First-principles data

rhombohedral Sr2CaBiO6 (space group No. 148) | r2SCAN meta-GGA | average Bader volume per Sr atom: 17.6 Å^3 | average Bader volume per Ca atom: 11.2 Å^3 | average Bader volume per Bi atom: 12.0 Å^3 | average Bader volume per O atom: 15.6 Å^3
La3NiAu3 (space group Imm2) | r2SCAN meta-GGA | average Bader volume per La atom: 23.4 Å^3 | average Bader volume per Ni atom: 17.9 Å^3 | average Bader volume per Au atom: 29.9 Å^3
monoclinic SrCuInTe3 (space group No. 11) | r2SCAN+rVV10 | average Bader volume per Sr atom: 20.5 Å^3 | average Bader volume per Cu atom: 15.0 Å^3 | average Bader volume per In atom: 19.2 Å^3 | average Bader volume per Te atom: 41.1 Å^3
orthorhombic Sr2CoB10 (space group No. 55) | r2SCAN meta-GGA | average Bader volume per Sr atom: 15.7 Å^3 | average Bader volume per Co atom: 11.4 Å^3 | average Bader volume per B atom: 9.4 Å^3
cubic Ca3Pd20Si6 (space group No. 225) | r2SCAN meta-GGA | average Bader volume per Ca atom: 12.4 Å^3 | average Bader volume per Pd atom: 18.0 Å^3 | average Bader volume per Si atom: 9.9 Å^3
Ca3OsO6 (space group P21/c) | r2SCAN meta-GGA | average Bader volume per Ca atom: 11.6 Å^3 | average Bader volume per Os atom: 9.9 Å^3 | average Bader volume per O atom: 13.8 Å^3
tetragonal BaAg2F8 (space group No. 97) | r2SCAN meta-GGA | average Bader volume per Ag atom: 14.4 Å^3 | average Bader volume per Ba atom: 25.0 Å^3 | average Bader volume per F atom: 15.7 Å^3
YVMnGe2 (space group I-4m2) | r2SCAN meta-GGA | average Bader volume per Y atom: 15.9 Å^3 | average Bader volume per V atom: 13.0 Å^3 | average Bader volume per Mn atom: 14.8 Å^3 | average Bader volume per Ge atom: 23.1 Å^3
monoclinic Sr2CoMoO6 (space group No. 12) | r2SCAN+U | average Bader volume per Sr atom: 15.8 Å^3 | average Bader volume per Co atom: 8.6 Å^3 | average Bader volume per Mo atom: 8.2 Å^3 | average Bader volume per O atom: 12.6 Å^3
DyAuIn (space group P-62m) | r2SCAN meta-GGA | average Bader volume per Dy atom: 17.2 Å^3 | average Bader volume per Au atom: 27.9 Å^3 | average Bader volume per In atom: 22.6 Å^3
Sr8Pd2In (space group C2/m) | r2SCAN meta-GGA | average Bader volume per Sr atom: 29.6 Å^3 | average Bader volume per Pd atom: 56.2 Å^3 | average Bader volume per In atom: 76.8 Å^3
hexagonal Na3Ca4(PO4)3(TeO3) (space group No. 173) | r2SCAN meta-GGA | average Bader volume per Na atom: 8.5 Å^3 | average Bader volume per Ca atom: 12.0 Å^3 | average Bader volume per P atom: 2.8 Å^3 | average Bader volume per Te atom: 19.0 Å^3 | average Bader volume per O atom: 16.1 Å^3